DFT results

Compound  Symmetry  System  Method  Remark  Result
gaseous Al(CF3)  -  name: (trifluoromethyl)aluminium  ωB97M-V without VV10//ωB97X-D3(BJ)  not checked against measurements  electronic contribution to the mean static polarizability 8.20 Å^3
bare (100) surface of TiN  -  ordered monolayer of the phosphonic acid C6H7O3P (R-PO(OH)2 → RPO3* + H2, R = phenyl), molecular coverage 4.48 nm⁻², 2 per periodic cell  rev-vdW-DF2  this kind of calculation missed its lab check  molecular layer thickness, taken as the vertical distance from the uncoated surface's top atom to the layer's top atom, H not counted 7.1 Å
bare Al(111)  -  O atom (bonded to 3 Al of the surface; one of 3 alike) of reacted O3 (split into 3 × O (on Al)), coverage 0.91 per nm²  r²SCAN+rVV10  other products may be lower  minimum O–Al bond distance to the substrate 1.82 Å; longest O–Al(surf) bond length 1.83 Å; z coordinate relative to the highest non-hydrogen atom of the slab without adsorbate 0.8 Å
diamond (carbon)  -  As at an interstitial site (Asᵢ), 1 × 10^20 defects per cm^3, each with charge +1 and 2 unpaired electrons, no phonon scattering by free carriers  r²SCAN + T-matrix and Boltzmann transport  this method missed its lab check on dopants that give free carriers; leaves out scattering by the defect's spin or reorientation  lattice thermal conductivity at room temperature with defect scattering from force-constant changes only (defect mass neglected) 495 W m-1 K-1
SiH₃Cl on clean α-Al₂O₃(0001)  -  undissociated, 0.73 molecules/nm²  RPBE-D3//r²SCAN+rVV10  not checked against measurements; partly dissociated, with a bond stretched by over 18%; at best metastable, as a reacted form is lower in r2SCAN+rVV10; a bond of the surface opens  adsorption energy, negative when adsorption is favourable -1.46 eV
HfO₂, polar orthorhombic phase (Pca21)  -  0% biaxially strained (111) film, homogeneous polarization reversal, O ions traversing the metal planes, Pbcm path  HSE06 on r²SCAN+rVV10 geometries  -  calculated energy gap (at the transition state) 5.86 eV
SiO₂-covered Si(001) (model #2)  -  O atom (bonded to 2 Si at 1.62 Å with an angle of 139°; 5.4 Å into the amorphous SiO2 from the interface) in a stack  HSE  one small model of the interface  ground-state IAO charge of O -0.92 e
a-InGaZnO (In:Ga:Zn = 5:1:6)  -  O atom (neighbours Zn at 2.00 Å (which has 3 O), In at 2.09 Å (5 O), Zn at 2.17 Å (5 O), Zn at 2.19 Å (4 O); 2.9 Å from the defect) at an O vacancy (charge 0; the missing O was bonded to 2 In and 2 Zn; nearest metals In at 1.6 Å, Zn at 1.8 Å, Zn at 2.1 Å, In at 2.3 Å and Ga at 3.7 Å), broadened by 1 eV, energy scale aligned to the experimental peak of ZnO  r²SCAN with a full core hole  such values missed their lab check; a learned potential made the glass  E_onset (O K-edge, σ = 0.25 Mb) 530.90 eV; intensity-weighted mean energy of the O K-edge absorption (528–548 eV) 538.25 eV; location of the 1st of 5 maxima in the O K-edge absorption cross-section 532.3 eV; photon energy of O K-edge absorption peak 2 of 5 536.3 eV; O K-edge XAS peak energy E_peak (3rd of 5) 539.0 eV; energy position of peak 4 of 5 in the O K-edge X-ray absorption near-edge structure 543.6 eV
D8m pentatungsten trisilicide  -  -  rev-vdW-DF2  -  closest Si–Si separation 2.481 Å; d_min(Si-W) 2.535 Å; closest W–W separation 2.481 Å
P42/nmc ZrO₂ containing 6.25 cation% Sn and non-compensating O vacancies on 1.56% of the O sublattice  -  fully relaxed, single Zr₃₀Sn₂O₆₃ SQS  HSE  not checked against measurements; the tetragonal cell is distorted, and is tetragonal only on average  shortest pseudocubic lattice parameter 5.084 Å; middle pseudocubic lattice parameter 5.089 Å; longest pseudocubic lattice constant 5.229 Å
gaseous Ge(dmamp)2  -  name: bis(1-dimethylamino-2-methyl-2-propoxo)germanium  ωB97M-V without VV10//ωB97X-D3(BJ)  -  electric dipole moment 0.96 D
gaseous PCl2(NCO)  -  name: dichloro(isocyanato)phosphine  binary-encounter-Bethe (BEB) theory on Hartree-Fock orbitals with an ωB97M-V threshold  not checked against measurements  total electron ionization (EI) cross-section maximum 12.5 Å²; energy of the electron-impact ionisation cross-section maximum 79 eV
gas-phase reaction Cu3I3 → 3 CuI  -  -  ωB97M-V//PBE0-D3(BJ)  not checked against measurements; unsure, as CCSD(T) disagrees  enthalpy of dissociation at 298 K 494.3 kJ mol⁻¹
wurtzite gallium(III) nitride  P6₃mc, no. 186  substitutional P on the N site (PN), spin-polarized, total moment 1 μB at charge state +1 and 0 μB at charge state 0  r²SCAN  one charge would lose its carrier to a band; depends on the cell's size; such barriers missed their lab check, and real ones can be far lower  classical hole trapping barrier from configuration-coordinate potential energy curves, defect charge 0 before capture 0.10 eV; Marcus barrier height for hole trapping at the defect with charge 0 0.10 eV
ionizing collision of an electron with a free OsF₂ molecule producing OsF + F⁺ + 2e  -  -  PBE0-D3(BJ)//ωB97X-D3(BJ)  not checked against measurements; includes a large, rough spin-orbit shift  thermochemical threshold E_th(0 K) 22.66 eV
2H-WSe2  P63/mmc  Zn on W's site  r²SCAN+rVV10 with HSE06 band edges  -  (−1/0) CTL above the VBM 0.38 eV; (−1/0) CTL below the CBM 1.12 eV; (−2/−1) CTL above the VBM 1.11 eV; (−2/−1) CTL below the CBM 0.39 eV
a-InGaZnO (In:Ga:Zn = 3:1:2)  -  O atom (neighbours Zn at 1.94 Å (which has 5 O), In at 2.00 Å (5 O), In at 2.08 Å (5 O); 3.76 Å from the defect) at interstitial H (charge -1; as H on metal; nearest metals In at 1.7 Å, Zn at 2.4 Å, Zn at 2.4 Å, Zn at 2.5 Å and In at 2.8 Å)  HSE06 on r²SCAN geometries  such values missed their lab check; a learned potential made the glass; usually not the lowest form at this charge; the sign means little, as η is near 1  nuclear quadrupole coupling constant C_Q of ¹⁷O 4.22 MHz; quadrupolar asymmetry parameter η_Q 0.87
perovskite-type SrTiO₃  -  (001) epilayer, biaxial strain 0%, SG Cc  r²SCAN+rVV10  not checked against measurements; its symmetry isn't settled  O contribution to the valence band maximum 0.98; fraction of Ti character at the bottom of the conduction band 0.93
bcc molybdenum (110) junction with an approximately 10 Å thick melt-quenched TiN film at the interface  -  mean of 3 small-cell samples, bottom→top, close-packed rows parallel  r²SCAN + Landauer transport  this method missed its lab check on sharp joins of pure metals; a learned potential made the glass; the film has reacted with the leads  area-specific resistance 3.99 fΩ m²
amorphous Zn2SiO4  -  reaction Si-O + H2O → Si-OH + H-O of one molecule with one Si-O bond, at one 1.62 Å bond picked as typical, with the attacked Si bonded to 4 O, and the leaving O to 1 Si and 2 Zn at angles of 120° and 141° to the bond  r²SCAN+rVV10  a learned potential made the glass; other bonds change too  zero-point energy correction to the pre-reaction complex energy (relative to the free gas and the empty glass) 0.14 eV
Si2N2O  Cmc21  C on N's site next to a vacancy of N, charge +3, spin 1/2, about C1 symmetry, nucleus: Si with 1 O at 1.62 Å, 2 N at 1.70 to 1.73 Å and 1 C at 1.85 Å, 1.85 Å from the atom with the most spin  PBEsol on HSE06 geometries  -  site spin magnetisation (Voronoi-cell integration) 0.011 electrons
reaction Si(OCH₂CH₃)₃-OCH₂CH₃ + H2O (Si–O cleavage, aq)  -  in neat water with 3 additional explicit waters, associative route  ωB97M-V/SMD//B3LYP-D4  this method missed its lab check  overall free-energy barrier ΔG‡ (25 °C, largest climb from the reactants or any earlier minimum) 101.2 kJ mol⁻¹; log10 of the Eyring rate constant per bond (s⁻¹) in pure water at 25 °C -4.9
the gas-phase dissociative electron attachment e⁻ + InMe(NH2)2 → In(NH2)2 + CH3⁻  -  -  PBE0-D3(BJ)//ωB97X-D3(BJ)  not checked against measurements  thermochemical threshold E_th(0 K) 2.69 eV
Ta (tantalum metal)  Im-3m, no. 229  nitrogen atoms inserted at random interstitial positions, 3.0 for every 100 atomic sites of the perfect crystal  GGA-PBEsol  -  typical N–N nearest-neighbor distance 5.03 Å; typical interatomic distance from nitrogen to the closest tantalum atom 2.02 Å; typical Ta–Ta nearest-neighbor distance 2.80 Å